Calculated properties

the reaction MoOCl4* → MoOCl3* + Cl* on Si-terminated Mo3Si(110) precovered with 3.0 N(CH3)2 per nm², 1.35 nm² cell by rev-vdW-DF2 (remark: the layer rearranges into a higher form than its reference, and a lower one may exist) => Mo-Cl distance in the transition state (breaking bond) 3.16 Å, magnitude of the transition state's imaginary frequency (rigid slab) 51 cm-1, net Bader charge on the adsorbate in the transition state -2.52 e, zero-point correction to the forward barrier -0.01 eV